PET-OMat-S (machine-learned potential) run on Ni2GaSb [Pmn21, orthorhombic] finished: formation energy per atom = -0.2 eV atom⁻¹
PET-MAD-S 1.6 (machine-learned potential) run on K2NaScF6 [P4/mmm, tetragonal] finished: formation energy per atom = -3.6 eV atom⁻¹
PBEsol run on half-Heusler MgPtSb (remark: doubtful: it includes the strain energy of another functional's geometry) finished: formation energy per atom = -0.6 eV atom⁻¹
PBEsol run on CaLaSn [P63/mmc, hexagonal] (remark: doubtful: it includes the strain energy of another functional's geometry) finished: formation energy per atom = -0.6 eV atom⁻¹
SevenNet-l3i5+D3(BJ) (machine-learned potential) run on BiGaO3 [R3c] finished: formation energy per atom = -1.6 eV atom⁻¹
r2SCAN+rVV10 run on Zr4PtPd3Si4 [Pm, monoclinic] (remark: doubtful: it includes the strain energy of another functional's geometry) finished: formation energy per atom = -1.1 eV atom⁻¹
LDA run on TaTi3 [Fm-3m, cubic] (remark: doubtful) finished: formation energy per atom = 0.1 eV atom⁻¹
PBEsol run on CsKSnCl6 [F-43m, cubic] finished: formation energy per atom = -1.5 eV atom⁻¹
PBE run on FeB-type YNi [Pnma] finished: formation energy per atom = -0.4 eV atom⁻¹
MACE-MPA-0+D3(BJ) (machine-learned potential) run on Si3GeC2O4 [C2, monoclinic] finished: formation energy per atom = -1.4 eV atom⁻¹
LDA run on rhombohedral LaGaO3 [R-3c] (remark: doubtful: it includes the strain energy of another functional's geometry) finished: formation energy per atom = -3.0 eV atom⁻¹
PBE run on xenotime YPO4 (remark: doubtful: it includes the strain energy of another functional's geometry) finished: formation energy per atom = -3.0 eV atom⁻¹
LDA run on InGaSe2 [P-3m1] finished: formation energy per atom = -0.5 eV atom⁻¹
PW91 run on Mo6CoNiB6 [C2/m, monoclinic] (remark: doubtful: it includes the strain energy of another functional's geometry) finished: formation energy per atom = -0.5 eV atom⁻¹
PBE+D3(BJ) run on InGaSSe [P63mc, hexagonal], two-dimensional crystal, 1-layer slab finished: formation energy per atom = -0.5 eV atom⁻¹
PBE run on PdTe2 [P-3m1] (remark: doubtful: it includes the strain energy of another functional's geometry) finished: formation energy per atom = -0.3 eV atom⁻¹ [observed: formation enthalpy = -75.75 kJ/mol (298.15 K, solution calorimetry)]
LAK run on ordered Hf0.5Zr0.5N [Pm, monoclinic] (remark: doubtful: it includes the strain energy of another functional's geometry) finished: formation energy per atom = -1.8 eV atom⁻¹
PBE run on Fe3Co [Cmmm, orthorhombic] finished: formation energy per atom = 0.0 eV atom⁻¹
r2SCAN+rVV10+SOC run on Cd6SeS5 [P31m, trigonal] (remark: doubtful: it includes the strain energy of another functional's geometry) finished: formation energy per atom = -0.8 eV atom⁻¹
PET-OMat-S (machine-learned potential) run on WSSe [P-3m1], sheet, 1 layer (remark: doubtful: it includes the strain energy of another functional's geometry) finished: formation energy per atom = -0.7 eV atom⁻¹
PBEsol run on NbZrN2 [P-6m2, hexagonal] finished: formation energy per atom = -1.6 eV atom⁻¹
PET-MAD-S 1.6+D3(BJ) (machine-learned potential) run on Sc4In2GaAlN8 [Cm, monoclinic] finished: formation energy per atom = -1.3 eV atom⁻¹
PBEsol run on Sc3AlInN5 [P2/m] finished: formation energy per atom = -1.4 eV atom⁻¹
WC run on Ni7Ag [Fm-3m, cubic] (remark: doubtful: it includes the strain energy of another functional's geometry) finished: formation energy per atom = 0.1 eV atom⁻¹